* KSi2BS6 (P1, no. 1), wavelength: 1550: crystal optics for second-harmonic generation (r²SCAN's bands, shifted to HSE06's gap) Poynting-vector walk-off ρ (optimal PM direction, λ = 1550 nm) 1.0 °, refractive-index anisotropy at 1550 nm 0.053, shortest phase-matched second-harmonic wavelength 578 nm